DFT results

r2SCAN+rVV10 predicts that Mn2AlSi(100) surface [No. 139] (5.6 Å slab) has a γ_surf of 1.72 J m⁻².

HSE predicts that the (010) surface of Sc2Pt4AlGe [Amm2] (7.0 Å film) (remark: doubtful: it includes the strain energy of another functional's geometry) has a γ_surf of 1.76 J m⁻².

HISS predicts that NaAg2AsO4(100) surface [No. 121] (7.4 Å slab) (remark: doubtful: it includes the strain energy of another functional's geometry) has a γ_surf of 0.71 J m⁻².

PET-OMat-S (machine-learned potential) gives the (110) surface of Ba2SrCa [P4mm] (16.9 Å film) a γ_surf of 0.24 J m⁻².

HSE predicts that Ni2In2Bi(11-20) surface [No. 156] (4.4 Å slab) (remark: doubtful: it includes the strain energy of another functional's geometry) has a γ_surf of 0.64 J m⁻².

r²SCAN predicts that wurtzite-derived cadmium germanium nitride(010) surface (6.9 Å slab) has a γ_surf of 1.60 J m⁻².

HISS+SOC predicts that Rb2NiSb2(100) surface [No. 63] (11.0 Å slab) (remark: doubtful: it includes the strain energy of another functional's geometry) has a γ_surf of 0.30 J m⁻².

GGA-PBEsol gives Ti2VSi2Ge(100) surface [No. 65] (10.6 Å slab) a γ_surf of 1.72 J m⁻².

HISS gives ZrCuGa(100) surface [No. 62] (6.5 Å slab) (remark: doubtful: it includes the strain energy of another functional's geometry) a γ_surf of 2.23 J m⁻².

HSEsol gives Zr4NbN4(100) surface [No. 87] (10.6 Å slab) (remark: doubtful: it includes the strain energy of another functional's geometry) a γ_surf of 2.37 J m⁻².

r²SCAN predicts that RuRhNi2(100) surface [No. 119] (7.2 Å slab) has a γ_surf of 2.85 J m⁻².

GGA-PBEsol predicts that RbAgO2(100) surface [No. 15] (16.3 Å slab) has a γ_surf of 0.43 J m⁻².

HSE gives SrNiH6(11-20) surface [No. 166] (9.3 Å slab) a γ_surf of 0.56 J m⁻².

PET-OMAD-S (machine-learned potential) predicts that Ta4MoC4(100) surface [No. 87] (13.8 Å slab) has a γ_surf of 2.76 J m⁻².

PET-OMat-S (machine-learned potential) gives CaAu2Al(100) surface [No. 62] (3.7 Å slab) a γ_surf of 0.87 J m⁻².

MS-B86bl predicts that IrRh3(100) surface [No. 139] (5.7 Å slab) (remark: doubtful: it includes the strain energy of another functional's geometry) has a γ_surf of 2.80 J m⁻².

HSE gives the (010) surface of MgCd2Hg2Te5 [Imm2] (4.6 Å film) a γ_surf of 0.17 J m⁻².

r²SCAN gives HfV3In2C2(11-20) surface [No. 156] (6.1 Å slab) a γ_surf of 2.14 J m⁻².

CHGNet 0.3.0 (machine-learned potential) gives UAsS(100) surface [No. 139] (3.8 Å slab) a γ_surf of 0.58 J m⁻².

GGA-PBEsol gives the (10-10) surface of Ni3In [P63/mmc] (9.1 Å film) a γ_surf of 1.53 J m⁻².

r²SCAN predicts that Zr4C2SbS(11-20) surface [No. 187] (5.1 Å slab) has a γ_surf of 1.98 J m⁻².

GGA-PBEsol gives ZrMnGe(010) surface [No. 62] (3.7 Å slab) a γ_surf of 2.21 J m⁻².

EAM (force field) gives the (11-20) surface of AuAg [P-6m2] (5.7 Å film) a γ_surf of 1.11 J m⁻².

Stillinger-Weber (force field) gives ordered Cd0.8Zn0.2S(100) surface [No. 44] (8.1 Å slab) a γ_surf of 0.95 J m⁻².

DFT-LDA predicts that Ca2CdO3(001) surface [No. 71] (10.0 Å slab) (remark: doubtful: it includes the strain energy of another functional's geometry) has a γ_surf of 1.80 J m⁻².

HSEsol predicts that Pd5Te(010) surface [No. 12] (4.0 Å slab) (remark: doubtful: it includes the strain energy of another functional's geometry) has a γ_surf of 1.52 J m⁻².

GGA-PBEsol predicts that Sn4BiTe5(110) surface [No. 87] (14.1 Å slab) has a γ_surf of 0.32 J m⁻².

GGA-PBEsol predicts that ordered Ga0.75Al0.25As0.75Sb0.25(11-20) surface [No. 160] (10.2 Å slab) has a γ_surf of 0.63 J m⁻².

AM05 predicts that La8PdSn2(001) surface [No. 12] (12.9 Å slab) (remark: doubtful: it includes the strain energy of another functional's geometry) has a γ_surf of 1.02 J m⁻².

WC gives Ni3Au2In2(0001) surface [No. 166] (13.3 Å slab) (remark: doubtful: it includes the strain energy of another functional's geometry) a γ_surf of 1.44 J m⁻².

HSE predicts that ordered AgAlS0.5Se1.5(100) surface [No. 5] (16.3 Å slab) has a γ_surf of 0.69 J m⁻².

HSE predicts that Pd7SnGe2(100) surface [No. 139] (8.0 Å slab) (remark: doubtful: it includes the strain energy of another functional's geometry) has a γ_surf of 1.22 J m⁻².